With r2SCAN meta-GGA, we obtain for a (100)-oriented Ni8Cu3 surface [C2/m] (11.3 Å film) (remark: doubtful) a surface energy of 2.54 J/m^2.